Within DFT-r2SCAN, MgSc5O8 (space group R-3m, no. 166) is found to have an electrical resistivity at 300 K of 73 micro-ohm cm. NiP (space group Pbca) was studied in DFT-r2SCAN, where its electrical resistivity at 300 K equals 42 micro-ohm cm. Within DFT-r2SCAN, Na5Ca2N (space group P-3m1, no. 164) is found to have an electrical resistivity at 300 K of 5 micro-ohm cm. Within DFT-r2SCAN, MgHf5N6 (space group C2/m, no. 12) is found to have an electrical resistivity at 300 K of 22 micro-ohm cm.